Computed values

The Hf_Zr defect in Ni3ZrGe2 (space group P63/mmc, hexagonal) (1 in 6) was studied in r2SCAN+SOC, where its density of states within about 0.4 eV of the Fermi level equals 0.598 states/eV per atom.
Within DFT-r2SCAN, the C_N defect (site 5 of 5) in Ga2In3Sc3N8 (space group C2/m, monoclinic) (1 in 24) is found to have a net spin moment of the cell of 1 μB and a largest spin moment on one atom of 0.518 μB.